First-principles data

cubic HI [Fm-3m], under 1.5 GPa pressure | HSE06 | computed bandgap: 0.0 eV
monoclinic KTi2NbO6 [C2/m] | SevenNet-0 (machine-learned potential) | minimum optical phonon frequency ω_min at the Γ point (imaginary modes negative): -40.65 1/cm
trigonal ScInN2 [P3m1] | r2SCAN+rVV10 | directional harmonic mean hole mass ⟨1/mh*⟩⁻¹: 0.562 m_e
orthorhombic Mg5Ag6Pb [Immm] | PET-MAD-S 1.6 (machine-learned potential) | minimum optical phonon frequency ω_min at the Γ point (imaginary modes negative): 19.90 1/cm
ScHfGa4 [F-43m] | PET-OMAD-S (machine-learned potential) | bulk modulus K: 97 GPa
hexagonal K4Na2AsBi [P-6m2] | r²SCAN (remark: without LO-TO splitting) | top zone-centre optical mode: 167 1/cm
MgZnSSe [R3m], -2% biaxial strain in the (10-10) plane | PBEsol (remark: without LO-TO splitting) | top zone-centre optical mode: 364 1/cm
TiAgGa [P63/mmc] | r²SCAN | near-Fermi-level density of states (DOS, window half-width ≈ 0.2 eV): 0.850 states/eV per atom | G_VRH: 55.88 GPa | Young's modulus (Voigt–Reuss–Hill average): 145.6 GPa | elastic tensor component C11: 226.1 GPa | elastic tensor component C12: 98.98 GPa | elastic tensor component C13: 75.17 GPa